[PET-OMAD-S (machine-learned potential)] AuAgSn4 in P2/m: E_f = -0.08 eV per atom
[optPBE-vdW] LaThSe4Cl4 in No. 5: E_f = -1.74 eV per atom
[r2SCAN-L] CuPS in Pmn21: E_f = -0.14 eV per atom
[LDA] ordered Ba1.5Sr0.5Au2Sn in No. 5 (remark: doubtful: it includes the strain energy of another functional's geometry): E_f = -0.73 eV per atom
[LAK] Mo7Ag in No. 123 (remark: doubtful: it includes the strain energy of another functional's geometry): E_f = 0.33 eV per atom
[SevenNet-0 (machine-learned potential)] HfAlC2 in P4/mmm: E_f = -0.14 eV per atom
[r2SCAN] MgBi4O8 in No. 2: E_f = -1.38 eV per atom
[WC] Rb2SrO2 in P-3m1 (remark: doubtful: it includes the strain energy of another functional's geometry): E_f = -1.66 eV per atom
[PET-OMAD-S (machine-learned potential)] KBeSb in No. 187: E_f = -0.23 eV per atom
[SOGGA] ordered ScOCl0.5Br0.5 in No. 99: E_f = -2.88 eV per atom
[r2SCAN] LiRhS2 in No. 164: E_f = -0.99 eV per atom
[OFR2] CaAg2Se2 in No. 164: E_f = -0.90 eV per atom
[r2SCAN] InAl5As6 in No. 21: E_f = -0.59 eV per atom
[SOGGA] InAl3O6 in Cm: E_f = -2.61 eV per atom
[HSE06] caesium hexabromoniobate(V) in No. 166: E_f = -1.31 eV per atom
[MS-B86bl] ordered Mg0.2Hg0.8Se0.4Te0.6 in No. 119: E_f = -0.41 eV per atom
[AM05] Zr2Co2Ni in No. 71 (remark: doubtful: it includes the strain energy of another functional's geometry): E_f = -0.34 eV per atom
[SCAN] BaPtZn2Si in No. 107 (remark: doubtful: it includes the strain energy of another functional's geometry): E_f = -0.54 eV per atom
[PBEsol] ScInN2 in P3m1: E_f = -0.89 eV per atom
[optB88-vdW] ordered Rb0.5K0.5Sr0.75Ca0.25Sb in No. 42: E_f = -0.84 eV per atom
[optB88-vdW] sodium tetrahydroaluminate in No. 63: E_f = -0.24 eV per atom [lab value: NaAlH4 (I41/a): formation enthalpy = -27 kcal/mol (298 K, crystalline)]
[vdW-DF3-opt2] Zr2AuGa in P4/mmm (remark: doubtful: it includes the strain energy of another functional's geometry): E_f = -0.57 eV per atom
[PBEsol] RbMg4P2As in No. 123: E_f = -0.63 eV per atom
[PBEsol] ordered Cd0.4Hg0.4Zn0.2S in No. 44: E_f = -0.49 eV per atom
[HSE06] Zr4NiRu in I422: E_f = -0.36 eV per atom
[GAM] SrPtO3 in No. 63: E_f = -1.20 eV per atom
[PBEsol] ordered Cs0.5Rb0.5H2P in No. 6: E_f = -0.29 eV per atom
[HSE06] BaLa2O4 in No. 63: E_f = -3.22 eV per atom
[LAK] Mg5Zn in No. 189: E_f = 0.00 eV per atom
[AM05] NiSbTe in No. 31: E_f = -0.25 eV per atom
[PBEsol] YPd2P2 in No. 123: E_f = -0.97 eV per atom
[PBEsol] ordered In0.75Ga0.25N in No. 166: E_f = 0.13 eV per atom